Calculations on orthorhombic RuHf2N3 [Immm] (at the lattice parameters of Hf2NbN3) with HSE03+SOC yield a theoretical band gap of 0.00 eV. Calculations on trigonal GaAlSrGe2O8 [P3] with DFT (r2SCAN) yield a low-frequency dielectric constant of 8.6. Calculations on orthorhombic Mo4NbSi [Amm2] with hybrid DFT (HSE06) yield a theoretical band gap of 0.00 eV. Calculations on cubic GaPdHf2 [Fm-3m] with DFT (PBEsol) yield a frequency of the lowest Γ-point optical mode (negative values denote imaginary frequencies) of -30.02 cm⁻¹.